DFT results

1. 4H-SiC, native C interstitial next to the H interstitial, 4H polytype, charge 0, Cs symmetry, local vibrational mode: the 6th highest of 7: r2SCAN (remark: may lie within the host's longitudinal optical band) share of the mode's kinetic energy (on the defect's C) 0.55, share of the mode's kinetic energy (on a nearby C, the higher in share of 2 such) 0.08, share of the mode's kinetic energy (on a Si 1.81 Å from the defect's C, the higher in share of 2 such) 0.08, share of the mode's kinetic energy (on a nearby C, the lower in share of 2 such) 0.08, share of the mode's kinetic energy (on a Si 1.81 Å from the defect's C, the lower in share of 2 such) 0.07, share of the mode's kinetic energy (on the defect's H) 0.05